## ligand-exchange reaction Mo(C3H5)(C5H5)(CO)2 + BCl3 → MoCl(C5H5)(CO)2 + BCl2CH2CHCH2 in the gas phase
PW6B95-D3(BJ)//ωB97X-D3(BJ) results
remark: not checked against measurements
reaction enthalpy at 298 K: 81.8 kJ/mol

## the gas-phase oxidative addition Pt(CH3)2(CO)2 + GeH4 → PtH(GeH3)(CH3)2(CO)2
PW6B95-D3(BJ)//ωB97X-D3(BJ) results
remark: the same calculation in ωB97M-V missed its lab check on transition metals' reaction enthalpies
reaction enthalpy at 298 K: 38.3 kJ/mol

## gas-phase protolysis MoHCp2I + HI → MoCp2I2 + H2
ωB97M-V//ωB97X-D3(BJ) results
remark: this method missed its lab check on transition metals' reaction enthalpies
reaction enthalpy at 298 K: -55.4 kJ/mol
Gibbs energy of reaction at 100 °C and 1 bar: -42.9 kJ/mol
Gibbs energy of reaction at 200 °C and 1 bar: -39.6 kJ/mol
Gibbs energy of reaction at 300 °C and 1 bar: -36.5 kJ/mol
Gibbs energy of reaction at 400 °C and 1 bar: -33.5 kJ/mol

## gas-phase reaction SiBr3NH2 + NH3 → SiBr2(NH2)2 + HBr
CCSD(T)//ωB97X-D3(BJ) results
reaction enthalpy at 298 K: 6.7 kJ/mol

## gas-phase reaction IrHF5 + H2 → IrH2F4 + HF
CCSD(T)//ωB97X-D3(BJ) results
remark: the same calculation in ωB97M-V missed its lab check on transition metals' reaction enthalpies; a species has a lower, rearranged form; strong spin-orbit coupling is left out
reaction enthalpy at 298 K: -175.3 kJ/mol

## gas-phase protolysis Pt(CH3)2(cod) + CH3CH2OH → Pt(CH3CH2O)(CH3)(cod) + CH4, cod: 1,5-cyclooctadiene
r2SCAN-D4//ωB97X-D3(BJ) results
remark: the same calculation in ωB97M-V missed its lab check on transition metals' reaction enthalpies
reaction enthalpy at 298 K: -41.8 kJ/mol

## gas-phase abstraction Rh(MeCp)(chd) + Cl → Rh(cyclo[C(CH2)CHCHCHCH])(chd) + HCl, chd: 1,3-cyclohexadiene
r2SCAN-D4//ωB97X-D3(BJ) results
remark: the same calculation in ωB97M-V missed its lab check on transition metals' reaction enthalpies
reaction enthalpy at 298 K: -68.2 kJ/mol

## homogeneous gas reaction in which BBr3 and SiCl(CH3)3 swap ligands to yield BBr2Cl and SiBr(CH3)3
CCSD(T)//ωB97X-D3(BJ) results
remark: not checked against measurements
reaction enthalpy at 298 K: -6.2 kJ/mol

## gas-phase oxidative addition of HI to IrCl3 to form IrHCl3I
r2SCAN-D4//ωB97X-D3(BJ) results
remark: the same calculation in ωB97M-V missed its lab check on transition metals' reaction enthalpies; strong spin-orbit coupling is left out
reaction enthalpy at 298 K: -78.0 kJ/mol

## gas-phase reaction SiH(CH3)(OCH3)2 + CH3OH → SiH(OCH3)3 + CH4
PW6B95-D3(BJ)//ωB97X-D3(BJ) results
reaction enthalpy at 298 K: -116.5 kJ/mol

## the gas-phase ligand exchange TaCp(CO)4 + AlH3 → TaH(CO)4 + AlH2Cp
PW6B95-D3(BJ)//ωB97X-D3(BJ) results
remark: not checked against measurements
reaction enthalpy at 298 K: 227.5 kJ/mol

## Ti(CH3CH(CH3)O)4 + CH3OH → Ti(CH3CH(CH3)O)3(CH3O) + CH3CH(CH3)OH (gas phase)
PBE0-D3(BJ)//ωB97X-D3(BJ) results
remark: the same calculation in ωB97M-V missed its lab check on transition metals' reaction enthalpies
reaction enthalpy at 298 K: 4.7 kJ/mol

## gas-phase ligand exchange Al(CH3)2Cl + Si(CH3)3(N(CH3)2) → Al(N(CH3)2)(CH3)2 + SiCl(CH3)3
CCSD(T)//ωB97X-D3(BJ) results
remark: not checked against measurements
reaction enthalpy at 298 K: 18.9 kJ/mol

## gas-phase oxidative addition Rh(C2H4)Cp + H2S → RhH(C2H4)Cp(SH)
PW6B95-D3(BJ)//ωB97X-D3(BJ) results
remark: the same calculation in ωB97M-V missed its lab check on transition metals' reaction enthalpies
reaction enthalpy at 298 K: -110.8 kJ/mol

## the gas-phase protolysis SiF4 + CH3CH2OH → SiF3OCH2CH3 + HF
PW6B95-D3(BJ)//ωB97X-D3(BJ) results
reaction enthalpy at 298 K: 24.7 kJ/mol

## gas-phase ligand exchange Ti(N(CH3)2)2Cl2 + SiH2Cl2 → Ti(N(CH3)2)Cl3 + SiH2ClN(CH3)2
r2SCAN-D4//ωB97X-D3(BJ) results
remark: not checked against measurements
reaction enthalpy at 298 K: -28.4 kJ/mol